Computed values

Task: estimate the DFT-r2SCAN result for scheelite-type barium tungstate (I41/a) (under biaxial strain of -2.25% in the (001) plane, other dimensions fixed).
Answer: calculated E_gap 5.2 eV

Task: estimate the TPSS result for trigonal Ti2CN (P-3m1) (P-3m1 ordering, 33% unlike pairs).
Answer: calculated E_gap 0.0 eV